Li4AlNbO6 (space group C2) by DFT-r2SCAN -> ⟨q_Bader⟩(Li) 0.90 e, ⟨q_Bader⟩(Al) 2.58 e, ⟨q_Bader⟩(Nb) 2.83 e, ⟨q_Bader⟩(O) -1.50 e
YMg5Rh (space group Cmcm) by DFT-r2SCAN -> interband contribution to ε2 at 3 eV 9.4, interband contribution to ε2 at 5 eV 3.0
RbKZn2BiAs (space group P3m1) by r2SCAN+rVV10 -> reflectance at a wavelength of 450 nm 36 %, reflectance at a wavelength of 550 nm 35 %, reflectance at a wavelength of 633 nm 31 %, reflectance at a wavelength of 650 nm 30 %
LuCr4Al8 (space group I4/mmm) by DFT-r2SCAN -> electronic density of states at the Fermi level N(EF) 0.30 per eV per atom